Computed values

F-43m CuBr(100) on I-4 Cu2ZnSnS4(100) by r2SCAN+rVV10 with HSE06 band edges -> valence band discontinuity ΔE$_v$ (positive if higher in the film) 0.151 eV, conduction band discontinuity ΔE$_c$ (positive if higher in the film) 1.01 eV
P6$_3$/mmc MoS$_2$ (0001)/Pna2$_1$ MgSiN$_2$ (010) heterostructure by r2SCAN+rVV10 with HSE06 band edges -> valence band discontinuity ΔE$_v$ (positive if higher in the film) 0.792 eV, conduction band discontinuity ΔE$_c$ (positive if higher in the film) -3.35 eV
Cmcm CaSO$_4$ (100)/I4/mmm Nd$_2$O$_2$Te (101) heterostructure by r2SCAN+rVV10 with HSE06 band edges (remark: 4f levels left out) -> valence band discontinuity ΔE$_v$ (positive if higher in the film) -4.90 eV, conduction band discontinuity ΔE$_c$ (positive if higher in the film) 1.14 eV
Cmcm BaPdS2(110) on P-31m SrSb2O6(11-20) by r2SCAN+rVV10 with HSE06 band edges -> valence band discontinuity ΔE$_v$ (positive if higher in the film) 3.04 eV, conduction band discontinuity ΔE$_c$ (positive if higher in the film) -0.609 eV
P42/mnm TiO2(110) on P-4m2 CdZnTe2(100) [zincblende (110)] by r2SCAN+rVV10 with HSE06 band edges -> valence band discontinuity ΔE$_v$ (positive if higher in the film) -2.72 eV, conduction band discontinuity ΔE$_c$ (positive if higher in the film) -0.870 eV
Fm-3m SrO (100)/P6$_3$mc BeO (10-10) heterostructure by r2SCAN+rVV10 with HSE06 band edges -> valence band discontinuity ΔE$_v$ (positive if higher in the film) 1.35 eV, conduction band discontinuity ΔE$_c$ (positive if higher in the film) -3.47 eV
Pnma Ca2Sn(001) on Pca21 HfO2(100) by r2SCAN+rVV10 with HSE06 band edges -> valence band discontinuity ΔE$_v$ (positive if higher in the film) 5.17 eV, conduction band discontinuity ΔE$_c$ (positive if higher in the film) -0.491 eV
P2$_1$/c HfO$_2$ (11-1)/P2$_1$/c TaON (11-1) heterostructure by r2SCAN+rVV10 with HSE06 band edges -> valence band discontinuity ΔE$_v$ (positive if higher in the film) -1.09 eV, conduction band discontinuity ΔE$_c$ (positive if higher in the film) 1.50 eV
Fm-3m Cs$_2$SnCl$_6$ (110)/F-43m GaAs (110) heterostructure by r2SCAN+rVV10 with HSE06 band edges -> valence band discontinuity ΔE$_v$ (positive if higher in the film) -3.12 eV, conduction band discontinuity ΔE$_c$ (positive if higher in the film) -0.506 eV
P-4m2 Si$_3$Ge (112) [diamond structure (110)]/F-43m YPtSb (110) heterostructure, coincidence cell 2 by r2SCAN+rVV10 with HSE06 band edges -> valence band discontinuity ΔE$_v$ (positive if higher in the film) -0.223 eV, conduction band discontinuity ΔE$_c$ (positive if higher in the film) -0.0408 eV
Fm-3m SrSe (100)/Pm-3m SrTiO$_3$ (100) heterostructure by r2SCAN+rVV10 with HSE06 band edges -> valence band discontinuity ΔE$_v$ (positive if higher in the film) 2.19 eV, conduction band discontinuity ΔE$_c$ (positive if higher in the film) 1.79 eV
C2/c Nb$_2$O$_5$ (100)/Pnma SrCO$_3$ (100) heterostructure by r2SCAN+rVV10 with HSE06 band edges -> valence band discontinuity ΔE$_v$ (positive if higher in the film) -0.494 eV, conduction band discontinuity ΔE$_c$ (positive if higher in the film) -2.79 eV
F-43m ZnS (110)/Pnma SrCaSn (100) heterostructure by r2SCAN+rVV10 with HSE06 band edges -> valence band discontinuity ΔE$_v$ (positive if higher in the film) -2.56 eV, conduction band discontinuity ΔE$_c$ (positive if higher in the film) 0.221 eV
Fm-3m NaBr (100)/P4$_2$/ncm AuI (001) heterostructure by r2SCAN+rVV10 with HSE06 band edges -> valence band discontinuity ΔE$_v$ (positive if higher in the film) -1.66 eV, conduction band discontinuity ΔE$_c$ (positive if higher in the film) 1.57 eV
Fm-3m LiF (100)/Pnma SrSnO$_3$ (010) heterostructure by r2SCAN+rVV10 with HSE06 band edges -> valence band discontinuity ΔE$_v$ (positive if higher in the film) -3.00 eV, conduction band discontinuity ΔE$_c$ (positive if higher in the film) 5.27 eV
F-43m CdS (110)/F-43m CdSe (110) heterostructure, coincidence cell 2 by r2SCAN+rVV10 with HSE06 band edges -> valence band discontinuity ΔE$_v$ (positive if higher in the film) -0.543 eV, conduction band discontinuity ΔE$_c$ (positive if higher in the film) 0.177 eV